Calculated properties

Task: estimate the rev-vdW-DF2 result for the elementary step *SiHI → *SiH + *I on the Si/Ti-terminated (131) facet of TiSi₂ (C54 structure, a < b < c) (remark: not checked against measurements).
Answer: ΔE_rxn (species adsorbed separately) -0.49 eV

Task: estimate the harmonic transition-state theory on rev-vdW-DF2 result for the reaction SiCl3F* → SiCl2F* + Cl* on Mo/Si-terminated tetragonal MoSi2(110) (remark: this method missed its lab check on barriers; the saddle has no imaginary mode on a rigid slab; the barrier may be too low, as DFT didn't follow the whole path).
Answer: log10 of the rate constant of the forward reaction in s⁻¹ at 200 °C 8.4, log10 of the rate constant of the forward reaction in s⁻¹ at 300 °C 9.1, log10 of the rate constant of the forward reaction in s⁻¹ at 400 °C 9.6, log10(k_rev/s⁻¹) at 300 °C, per site at unit coverages 5.5 and log10 γ at 300 °C, γ = reaction probability per gas-surface collision 0.0